RPBE//rev-vdW-DF2 predicts that the reaction Zr(CH3)2Cp2(g) + 2 SiH4(g) → ZrSi2(s) + CpH(g) + 7/2 C2H4(g) + 2 H2(g) (remark: this method missed its lab check, putting depositions too far uphill) has an electronic energy of reaction of 0.49 eV, a Gibbs reaction energy at 200 °C, all gases at 1 bar each of -1.73 eV, a Gibbs reaction energy at 300 °C, all gases at 1 bar each of -2.21 eV and a Gibbs reaction energy at 400 °C, all gases at 1 bar each of -2.69 eV. r2SCAN+rVV10//rev-vdW-DF2 predicts that the H-transfer step from adsorbed CH3CHC to the Pt(111) surface, CH3CHC* → CH2CHC* + H* (remark: not checked against measurements) has a ΔE of reaction with adsorbates at infinite separation of 0.02 eV. ωB97M-V//r2SCAN+rVV10 gives CH4 on SH/H-terminated Ge(100)-(2×1), one of each per dimer, with the SH groups all on one side of the dimer row (molecular adsorption, coverage 0.78 nm⁻²) (remark: not checked against measurements) an adsorption energy, negative when adsorption is favourable of -0.16 eV. r2SCAN+rVV10 predicts that rock-salt MgO with 4 Cd for Mg in 16 formula units (one quasi-random cell, stress-free, space group P1, pseudocubic axes a ≤ b ≤ c) (remark: not checked against measurements) has a lattice parameter a of 4.340 angstrom, a unit cell parameter b of 4.340 angstrom, a c lattice parameter of 4.350 angstrom, a V_cell/Z of 20.48 Å^3 and a largest cell-angle deviation Δθ_max from 90° of 0.4 °. ωB97M-V//r2SCAN+rVV10 gives the reaction Mn* + AlCl3(g) → [1 Al in Mn's place, with 1 Cl adsorbed]* + MnCl2(g) at a top Mn atom (originally bonded to 5 O) on unpassivated MnO(100) surface (simulation cell with a 1.35 nm² cross-section parallel to the surface) (remark: not checked against measurements) a reaction energy of the conversion of -1.11 eV. PBEsol ΔSCF on r2SCAN+rVV10 geometries predicts that a C atom (bonded to 3 H and N; one of 4 alike) of intact adsorbed W(NtBu)2(NMe2)2 on bare NiSi(010), in the setting Pnma, whose b is the shortest axis (coverage 0.44 per nm²) (remark: not checked against measurements; the thin slab distorts; the surface is metastable, as it has a lower form; partly dissociated, with a bond stretched by over 18%) has a core-level C 1s binding-energy shift (relative to C bonded to 3 H and N in gaseous W(NtBu)2(NMe2)2, after adding the adsorbate-free surface's work function) of -0.66 eV. DFT-r2SCAN predicts that a single H trapped at an O vacancy in amorphous In–Ge–O with an In:Ge cation ratio of 5:1 (+1 charge state, H–In bond lengths 1.91 Å and 1.96 Å, shortest H···O distance 2.62 Å) (remark: a learned potential made the glass; this method's wavenumbers just missed their lab check) has a frequency of the highest harmonic H mode of 1422 cm-1 and a q_Bader(H) of -0.49 e. rev-vdW-DF2 gives an ordered monolayer of the thiol C10H5F17S (R-SH → RS* + ½ H2, R = 1H,1H,2H,2H-perfluorodecyl) on bare Rh(111) (3.22 molecules per nm², 2 per cell) (remark: this kind of calculation missed its lab check; such changes were mostly too negative) a work-function modification Δϕ due to the coating of -0.12 eV. transition-state theory on PBEsol with r2SCAN+rVV10's prefactor predicts that an In adatom on Zn(0001) (remark: the same calculation in r2SCAN+rVV10 missed its lab check on barriers; only a scale, as the barrier is under 3 kT) has an adatom hop rate per path along the easy diffusion direction at 25 °C of 4.8e+11 s⁻¹, an adatom hop rate per path along the easy diffusion direction at 100 °C of 5.3e+11 s⁻¹, an adatom hop rate per path along the easy diffusion direction at 250 °C of 5.8e+11 s⁻¹ and an adatom hop rate per path along the easy diffusion direction at 400 °C of 6.2e+11 s⁻¹. DFT-PBEsol gives the band of the O-H stretch of OH bonded to Hf (one mode per cell) at the reacting site before the step O-H* + Ru(EtCp)(dmpd) → O-Ru(EtCp)* + Hdmpd (dmpd = 2,4-dimethylpentadienyl) on hydroxylated monoclinic HfO2(-111), with 2.3 terminal OH and 2.3 bridging OH per nm² (1.3 nm² cell) (remark: such values missed their lab check in r2SCAN+rVV10) a harmonic frequency of 3704 cm-1. binary-encounter-Bethe (BEB) theory on G0W0 levels//ωB97X-D3(BJ) gives gaseous MoFCl2 (name: dichlorofluoromolybdenum) (remark: not checked against measurements) a total electron-impact ionization cross section Q_ion(10 eV) of 0.0459 Å², a total electron-impact ionization cross section Q_ion(12 eV) of 0.368 Å², a total electron-impact ionization cross section Q_ion(15 eV) of 1.79 Å², a total electron-impact ionization cross section Q_ion(20 eV) of 4.80 Å², a total electron-impact ionization cross section Q_ion(30 eV) of 8.77 Å² and a total electron-impact ionization cross section Q_ion(50 eV) of 11.9 Å². rev-vdW-DF2 gives the band of the bend of CH bonded to two C and Hf (mixed with the C-C stretch of CH bonded to two C and Hf; the highest in wavenumber of 6 such; 4 modes per cell) at the reacting site after the step O-H* + HfCp2Cl2 → O-Hf(C5H5)2Cl* + HCl on (101)-oriented alpha-cristobalite SiO2 with 4.9 Q3 Si-OH surface sites per nm² (cell covering 1.6 square nanometres) (remark: such values missed their lab check in r2SCAN+rVV10; the product may have lower forms) an intensity-weighted average harmonic wavenumber of 1430 cm-1. r2SCAN ΔSCF gives a Zn atom (neighbours O at 1.94, 1.94 and 2.03 Å; H at 1.62 Å; nearest metal Ga at 2.84 Å; 1.62 Å from the defect) at an O vacancy holding one H (charge -1; as H on metal; the missing O was bonded to 3 In; nearest metals In at 1.7 Å, In at 1.7 Å, In at 2.2 Å, Zn at 3.1 Å and Zn at 3.3 Å) in a-InGaZnO4 at a low density of 4.75 g/cm³ (remark: not checked against measurements; a learned potential made the glass; it may ionize in a larger cell; metals trap two of the electrons, and in HSE06 such forms are almost never as stable as charge +1; without the cell's charged background, about 0.2 eV higher per unit of positive charge) a Zn 2p core-level binding energy shift relative to the Zn average in the defect-free film of 0.00 eV. r2SCAN+rVV10 gives CF4 on the clean TiN(111) surface, Ti-terminated (molecular adsorption, coverage 1.08 nm⁻²) (remark: the slab's magnetism is unchecked; the slab's magnetism is probably much exaggerated) a min. nonbonded d(F···Ti), F in adsorbate, Ti in surface of 3.56 angstrom and a largest change in C–F bond distance upon adsorption of -0.003 angstrom. G0W0@ωB97X-D3(BJ)//ωB97X-D3(BJ) gives gaseous SiMe2(OH)2 (name: dihydroxydimethylsilane) an ionisation energy of occupied level 1, counted from the highest, degenerate levels grouped of 10.9 eV, an ionisation energy of occupied level 2, counted from the highest, degenerate levels grouped of 11.9 eV, an ionisation energy of occupied level 3, counted from the highest, degenerate levels grouped of 12.0 eV, an ionisation energy of occupied level 4, counted from the highest, degenerate levels grouped of 13.3 eV, an ionisation energy of occupied level 5, counted from the highest, degenerate levels grouped of 13.4 eV and an ionisation energy of occupied level 6, counted from the highest, degenerate levels grouped of 13.9 eV. DFT-PBEsol gives diffusion of the Mg_Sc-V_Sc complex in C-type Sc2O3 (path: the lowest for long-range travel, charge -4) (remark: the pair may not be bound; a rival form or path lies close; not checked against measurements) a lowest eigenvalue of the saddle-point elastic dipole tensor relative to the orientation-averaged ground state (positive for lattice expansion) of -4.1 eV, a middle principal value of the elastic dipole difference between the transition state and the orientational average of the ground state, positive for expansion of 3.8 eV and a ΔP_max, largest principal elastic dipole of the transition state after subtracting the orientation-averaged ground-state dipole (positive for dilatation of the crystal) of 11.1 eV.